First-principles data

When the N_O–Ta_Zr pair in baddeleyite (zirconia) (ground-state configuration in each charge state) is calculated with DFT-HSE06 (remark: the supercell may bias an open shell's anisotropy; not checked against measurements), the formation energy relative to the unstrained crystal at -1.5% hydrostatic volume strain, charge -1, Fermi energy at the valence band edge is 8 meV, the formation energy relative to the unstrained crystal at +1.5% hydrostatic volume strain, charge -1, Fermi energy at the valence band edge is 21 meV, the change in defect formation energy at -2% biaxial strain in the (001) plane for charge state -1, with the Fermi level at the VBM is 45 meV, the change in defect formation energy at +2% biaxial strain in the (001) plane for charge state -1, with the Fermi level at the VBM is 17 meV, the strain-induced shift in formation energy for charge state q = -1 with EF at the valence band maximum, uniaxial stress along [100], ε = -1% is 36 meV and the strain-induced shift in formation energy for charge state q = -1 with EF at the valence band maximum, uniaxial stress along [100], ε = +1% is -28 meV.
We ran DFT-HSE06 on the As_B–As_B pair in c-boron arsenide (ground-state configuration in each charge state) (remark: not checked against measurements) and found that its hydrostatic strain-induced shift in formation energy for charge state q = 0 at ΔV/V = -1.5% is 459 meV, its hydrostatic strain-induced shift in formation energy for charge state q = 0 at ΔV/V = +1.5% is -448 meV, its change in defect formation energy at -1% strain under uniaxial stress along [110] for charge state 0, most favorable orientation is 111 meV and its change in defect formation energy at +1% strain under uniaxial stress along [110] for charge state 0, most favorable orientation is -272 meV.
When the Au_Si–F_i pair in silicon (Si) (ground-state configuration in each charge state) is calculated with DFT-HSE06, the formation energy relative to the unstrained crystal at -1.5% hydrostatic volume strain, charge -1, Fermi energy at the valence band edge is 146 meV, the formation energy relative to the unstrained crystal at +1.5% hydrostatic volume strain, charge -1, Fermi energy at the valence band edge is -146 meV, the E_f(ε) − E_f(0) for charge state q = -1 with EF at the VBM, biaxial strain ε = +2% in the (001) plane, most favorable orientation is -438 meV, the strain-induced shift in formation energy for the lowest-energy defect orientation, uniaxial stress along [110], -1% strain, q = -1, EF = E_VBM is -94 meV and the strain-induced shift in formation energy for the lowest-energy defect orientation, uniaxial stress along [110], +1% strain, q = -1, EF = E_VBM is -173 meV.
We ran DFT-HSE06 on Ag on In's site in bixbyite In2O3 (Ia-3) (in its lowest form at each charge) (remark: not checked against measurements) and found that its hydrostatic strain-induced shift in formation energy for charge state q = 0 at ΔV/V = -1.5% is 14 meV, its hydrostatic strain-induced shift in formation energy for charge state q = 0 at ΔV/V = +1.5% is -18 meV, its change in defect formation energy at -2% biaxial strain in the (001) plane, most favorable orientation, charge state 0 is -21 meV, its change in defect formation energy at +2% biaxial strain in the (001) plane, most favorable orientation, charge state 0 is -95 meV, its change in defect formation energy at -1% strain under uniaxial stress along [110] for charge state 0, most favorable orientation is -65 meV and its change in defect formation energy at +1% strain under uniaxial stress along [110] for charge state 0, most favorable orientation is -62 meV.
When Sb_Ga in gallium phosphide (GaP) (ground-state configuration in each charge state) is calculated with DFT-HSE06 (remark: not checked against measurements), the hydrostatic strain-induced shift in formation energy for charge state q = 0 at ΔV/V = -1.5% is 149 meV, the hydrostatic strain-induced shift in formation energy for charge state q = 0 at ΔV/V = +1.5% is -146 meV, the change in defect formation energy at +2% biaxial strain in the (001) plane for charge state 0 is -246 meV and the strain-induced shift in formation energy for charge state q = 0, uniaxial stress along [110], ε = +1% is -102 meV.
When the In_Hf–Vac_O pair in monoclinic hafnium oxide (ground-state configuration in each charge state) is calculated with DFT-HSE06 (remark: the supercell may bias an open shell's anisotropy; not checked against measurements), the formation energy relative to the unstrained crystal at -1.5% hydrostatic volume strain, charge +2, Fermi energy at the valence band edge is 43 meV, the formation energy relative to the unstrained crystal at +1.5% hydrostatic volume strain, charge +2, Fermi energy at the valence band edge is -66 meV, the change in defect formation energy at -2% biaxial strain in the (001) plane for charge state +2, with the Fermi level at the VBM is -73 meV, the change in defect formation energy at +2% biaxial strain in the (001) plane for charge state +2, with the Fermi level at the VBM is -122 meV, the strain-induced shift in formation energy for charge state q = +2 with EF at the valence band maximum, uniaxial stress along [100], ε = -1% is -5 meV and the strain-induced shift in formation energy for charge state q = +2 with EF at the valence band maximum, uniaxial stress along [100], ε = +1% is -4 meV.
We ran DFT-HSE06 on the Al_Si–Vac_C pair in 4H-silicon carbide (ground-state configuration in each charge state) (remark: not checked against measurements) and found that its formation energy relative to the unstrained crystal at -1.5% hydrostatic volume strain, charge +1, Fermi energy at the valence band edge is 37 meV, its formation energy relative to the unstrained crystal at +1.5% hydrostatic volume strain, charge +1, Fermi energy at the valence band edge is -47 meV, its change in defect formation energy at -2% biaxial strain in the (001) plane for charge state +1, with the Fermi level at the VBM is 139 meV, its change in defect formation energy at +2% biaxial strain in the (001) plane for charge state +1, with the Fermi level at the VBM is -95 meV, its strain-induced shift in formation energy for the lowest-energy defect orientation, uniaxial stress along [100], -1% strain, q = +1, EF = E_VBM is 84 meV and its strain-induced shift in formation energy for the lowest-energy defect orientation, uniaxial stress along [100], +1% strain, q = +1, EF = E_VBM is 3 meV.
We ran DFT-HSE06 on the Mg_Ga–Mn_Ga pair in gallium nitride (GaN) (ground-state configuration in each charge state) (remark: not checked against measurements) and found that its formation energy relative to the unstrained crystal at -1.5% hydrostatic volume strain, charge -1, Fermi energy at the valence band edge is 82 meV, its formation energy relative to the unstrained crystal at +1.5% hydrostatic volume strain, charge -1, Fermi energy at the valence band edge is -85 meV, its change in defect formation energy at -2% biaxial strain in the (001) plane for charge state -1, with the Fermi level at the VBM is 135 meV, its change in defect formation energy at +2% biaxial strain in the (001) plane for charge state -1, with the Fermi level at the VBM is -399 meV, its strain-induced shift in formation energy for the lowest-energy defect orientation, uniaxial stress along [100], -1% strain, q = -1, EF = E_VBM is -15 meV and its strain-induced shift in formation energy for the lowest-energy defect orientation, uniaxial stress along [100], +1% strain, q = -1, EF = E_VBM is -90 meV.